Computed values

formula	system	theory	remark	in-plane infrared intensity Ix + Iy per cell [km/mol]
α-cristobalite SiO2(101) surface with 4.9 single silanol groups per nm²	band of the bend of CH bonded to two C and Hf (the 4th highest in wavenumber of 5 such; 2 modes per cell) at the reacting site before the step O-Hf(C5H5)(OH)2* + H2O → O-Hf(OH)3* + CpH (earlier: HfCp(NMe2)3 binds at O-H and loses NMe2 as HNMe2, then H2O replaces the grafted group's NMe2 with OH, releasing HNMe2 (twice)), 1.6 nm² supercell	DFT-PBEsol	not checked against measurements; rough, from few k-points	32